Calculated properties

AM05 gives Cd4SnS5 (space group I4/mmm) (at 2 GPa) a N(E) within ~0.2 eV of EF of 0.117 states/eV per atom.
HSE12+SOC gives LiAl2 (space group Fm-3m) a N(E) within ~0.2 eV of EF of 0.296 states/eV per atom and an average band velocity magnitude at EF of 13.72 10⁵ m/s.
LDA gives NbB (niobium boride) (space group Pnma) a N(E) within ~0.2 eV of EF of 0.215 states/eV per atom.
PBEsol gives C1 Hf3 N2 Zr1 (space group I4mm) (on the lattice of Hf3NbCN2) a N(E) within ~0.2 eV of EF of 0.478 states/eV per atom.